With LAK on r2SCAN geometries, we obtain for an O atom (neighbours Ga at 1.81 Å (which has 4 O), Zn at 1.96 Å (4 O), Zn at 1.96 Å (4 O); 2.81 Å from the defect) at an O vacancy (charge 0; the missing O was bonded to 1 In, 1 Ga and 2 Zn; nearest metals In at 1.7 Å, Ga at 1.7 Å, Zn at 2.4 Å, Zn at 2.8 Å and In at 3.6 Å) in InGaZnO₄ in the amorphous phase (remark: such values missed their lab check; a learned potential made the glass) a C_Q(¹⁷O) of 4.54 MHz and a quadrupolar asymmetry parameter ηQ of 0.83.